Simulation summary

Au1 Np1 O8 Pb2 in C2/m by r2SCAN -> plasma energy ħω_p 2.27 eV, Fermi-surface rms average of v$_F$ 4.25 ×10⁵ m/s, interconnect figure of merit ρλ 42.3 ×10⁻¹⁶ Ω m², lowest plasma frequency ω$_p$ 0.80 eV, maximum plasma frequency 3.11 eV, electrical resistivity times electron mean free path (ρ·λ) for transport along the best axis 23.0 ×10⁻¹⁶ Ω m²